evGW0@r2SCAN gives Nb2PbO6 (C2/c) a calculated minimum direct energy gap of 4.471 eV.
In the lab, PbBr2 (Pnma) shows a band gap of 4.23 eV (from exciton spectrum). r2SCAN0 predicts that lead bromide (No. 166) has a calculated minimum direct energy gap of 4.348 eV.
mBJ predicts that germanium ditelluride (No. 92) has a calculated minimum direct energy gap of 1.428 eV.
r2SCAN+D3(BJ)-ATM+SOC predicts that C<sub>14</sub>H<sub>18</sub>Br<sub>2</sub>At<sub>2</sub>N<sub>2</sub> (No. 2) (-0.75% uniaxial deformation along [100]) has a calculated minimum direct energy gap of 2.341 eV.
LDA predicts that In4Hf2SnO12 (P1) has a calculated minimum direct energy gap of 2.060 eV.
PBE0@PBE gives SnMg2F6 (P-62m) (+1% uniaxial strain along [0001]) a calculated minimum direct energy gap of 6.255 eV.
PBEsol predicts that CsInS<sub>2</sub> (No. 166) (cell parameters taken from CsScS<sub>2</sub>) has a calculated minimum direct energy gap of 2.311 eV.
DD-RSH-CAM predicts that Ga<sub>3</sub>SSe<sub>2</sub> (No. 156) (+0.75% equibiaxial strain in (0001)) (remark: doubtful: the cell may not be fully relaxed) has a calculated minimum direct energy gap of 1.921 eV.